DFT results

Calculations on monoclinic CaAg₂Na₂Br₆ (C2/m, monoclinic) with r²SCAN+rVV10 yield an energy separation between the two highest valence bands of 0.01 eV.